Simulation summary

monoclinic AlGaIn2O6 (Cm); r2SCAN meta-GGA; direction-averaged hole mass mh (harmonic mean): 2.268 m_e
LaGe2TaO8 (I-4m2); DFT (PBE) (remark: doubtful); direction-averaged hole mass mh (harmonic mean): 0.880 m_e
orthorhombic SnMgO3 (Pnma); PBE+D3 (remark: doubtful); direction-averaged hole mass mh (harmonic mean): 1.134 m_e
orthorhombic MoW3O12 (Amm2), +2.4% uniaxial strain along [010]; r2SCAN meta-GGA (remark: doubtful); direction-averaged hole mass mh (harmonic mean): 1.621 m_e; energy difference ΔE with respect to the unstrained lattice: 5.545 meV atom⁻¹
monoclinic TaScO4 (P2_1); DFT-LDA (remark: doubtful); direction-averaged hole mass mh (harmonic mean): 2.916 m_e
tetragonal Be4SeTe3 (P-4m2); rSCAN; direction-averaged hole mass mh (harmonic mean): 0.308 m_e
InTaO4 (Cmmm); DFT (PBE); direction-averaged hole mass mh (harmonic mean): 2.033 m_e
trigonal GaNiLiCl6 (P-31c); DFT (PBEsol) (remark: not the ground state; doubtful); direction-averaged hole mass mh (harmonic mean): 2.558 m_e
monoclinic Mg2GeSnO6 (Cc); DFT-LDA; direction-averaged hole mass mh (harmonic mean): 4.411 m_e
Ge2N2O (Cmc21), +0.5% biaxial strain in the (001) plane; DFT (PBE); direction-averaged hole mass mh (harmonic mean): 1.579 m_e; energy difference ΔE with respect to the unstrained lattice: 0.424 meV atom⁻¹; mean biaxial stress (tension positive): 0.944 GPa
orthorhombic AlGaB2N4 (Amm2), +1% uniaxial strain along [100]; vdW-DF-cx; direction-averaged hole mass mh (harmonic mean): 0.639 m_e; energy difference ΔE with respect to the unstrained lattice: 1.226 meV atom⁻¹; uniaxial stress (tension positive): 4.685 GPa
SnZnO2 (Cm); DFT-LDA; direction-averaged hole mass mh (harmonic mean): 0.362 m_e
BiAlO3 (I4/mcm), on the lattice of InAlO3; r2SCAN meta-GGA; direction-averaged hole mass mh (harmonic mean): 0.982 m_e
monoclinic Pb7SeTe6 (C2/m); r2SCAN meta-GGA (remark: doubtful); direction-averaged hole mass mh (harmonic mean): 0.115 m_e
orthorhombic HgLi2GeO4 (C222_1); DFT (PBEsol) (remark: doubtful); direction-averaged hole mass mh (harmonic mean): 1.998 m_e
orthorhombic Ti2SrBaO6 (Amm2); TPSS (remark: doubtful); direction-averaged hole mass mh (harmonic mean): 1.179 m_e